Nb2Cr2CN (P4mm) was studied in DFT (PBEsol), where its electronic DOS in a window of about ±0.2 eV centered on the Fermi energy equals 0.405 states/eV per atom.